Within r2SCAN, YNiC₂ in Amm2 is found to have a density of states at the Fermi energy of 0.27 per eV per atom. Within r2SCAN, NaNi4S2 in Cmmm is found to have a density of states at the Fermi energy of 0.45 per eV per atom.